We ran r²SCAN on SrZnPu2N4 (Cmcm) and found that its site moments (Pu) is 3.67 μB. We ran r2SCAN+rVV10 with HSE06 band edges on substitutional gadolinium on the mercury site in ordered Hg0.25Cd0.75Te (P-43m) (under the most favorable growth conditions for the defect) (remark: further charges may be stable) and found that its formation energy with Fermi level in mid gap is 1.19 eV. Experiment gives AgGaS2 (I-42d) a band gap of 2.73 eV (direct). When tetragonal AGS (using the r²SCAN-relaxed structure) is calculated with G0W0 from PBE, the theoretical band gap is 2.32 eV. When the 193Ir Mössbauer parameters of ScIr4B4 (P4_2/nmc) is calculated with r²SCAN, the quadrupole splitting (Ir) is -1.71 mm/s, the field gradient Vzz (Ir) is -9.69 ×10²¹ V/m² and the field gradient's asymmetry (Ir) is 0.97. We ran r2SCAN + spin-orbit coupling on conduction-band electrons in Sr2GeSe4 (Ama2) and found that its Seebeck coefficient at 600 K (doping 1e+21 per cm³) is -25 μV/K. We ran r2SCAN with HSE06 band edges on a silicon-on-magnesium antisite in diopside (calcium magnesium disilicate) (C2/c) (under the most favorable growth conditions for the defect) (remark: further charges may be stable) and found that its formation energy with Fermi level at valence band top (charge +1) is -0.67 eV. When Yb4Os7Ge6 (Im-3m) is calculated with r²SCAN, the field gradient's asymmetry (Ge) is 0.15. When the 197Au Mössbauer parameters of Mg6PtAu (R-3m) is calculated with r²SCAN, the quadrupole splitting (Au) is 0.07 mm/s. We ran r²SCAN on Mg2Ag5Au (Pbam) and found that its field gradient Vzz (Au) is -8.15 ×10²¹ V/m² and its field gradient's asymmetry (Au) is 0.62. When Zr2At3Br3 (P-62m) is calculated with r2SCAN shifted to the HSE06 gap + spin-orbit coupling, the refractive index at 589 nm is 2.21. When substitutional fluorine on the oxygen site in Ba3(BO3)P (P6_3/mmc) (under the most favorable growth conditions for the defect) is calculated with r2SCAN with HSE06 band edges, the formation energy with Fermi level at valence band top (charge +1) is 0.26 eV. When V on In's site in AgIn2SbTe2 (Cmc21) is calculated with DD-RSH-CAM, the transition level above valence band (0/-1) is 0.19 eV and the transition level below conduction band (0/-1) is 0.36 eV. We ran r²SCAN on Sc3IrGa3 (C2/m) and found that its field gradient Vzz (Ir) is -19.9 ×10²¹ V/m², its field gradient's asymmetry (Ir) is 0.52, its quadrupole coupling size (Ir) is 392 MHz and its highest NQR line (Ir) is 204 MHz. We ran r2SCAN+rVV10 and r2SCAN on AgAlTe2 (I-42d) and found that its hole polaron mass is 0.46 m_e. We ran r²SCAN on MnRhTiS4 (Cm) and found that its rms displacement along one axis at 298 K (Mn) is 0.100 Å, its rms displacement along one axis at 298 K (Rh) is 0.079 Å, its rms displacement along one axis at 298 K (Ti) is 0.084 Å and its rms displacement along one axis at 298 K (S) is 0.084 Å. When V4Cr3Ir (P4/mmm) is calculated with r²SCAN, the spin wave stiffness is 9480 meV Å² and the exchange stiffness is 25 pJ/m. We ran r2SCAN shifted to the HSE06 gap + spin-orbit coupling on BaPbOsO6 (P312) and found that its refractive index at 589 nm is 1.63. We ran r²SCAN on La3Ag3Zn (C2/m) and found that its field gradient Vzz (Zn) is 4.13 ×10²¹ V/m², its field gradient's asymmetry (Zn) is 0.31, its quadrupole coupling size (Zn) is 12.2 MHz and its highest NQR line (Zn) is 3.59 MHz. When substitutional tantalum on the hafnium site in RbHfF5 (Cmce) is calculated with r2SCAN with HSE06 band edges, the transition level above valence band (0/-1) is 8.38 eV and the transition level below conduction band (0/-1) is 0.73 eV. When SrAgF6 (R-3m) is calculated with HSE06, the sizes of the largest moments within atomic spheres (Ag) is 0.45 μB. We ran r²SCAN on Zr8CoNi2 (I4/mmm) and found that its electrons outside the atoms per formula unit is 0.23. When Tm5Ir3 (P6_3/mcm) is calculated with r²SCAN, the field gradient Vzz (Ir) is -10.7 ×10²¹ V/m², the field gradient's asymmetry (Ir) is 0.78, the quadrupole coupling size (Ir) is 212 MHz and the highest NQR line (Ir) is 116 MHz. We ran r²SCAN on Ca2Mg3Au2 (C2/m) and found that its quadrupole coupling size (Au) is 128 MHz and its highest NQR line (Au) is 67.2 MHz. When the 193Ir Mössbauer parameters of HfVIr (Imma) is calculated with r²SCAN, the quadrupole splitting (Ir) is -1.88 mm/s, the field gradient Vzz (Ir) is -11.1 ×10²¹ V/m² and the field gradient's asymmetry (Ir) is 0.76.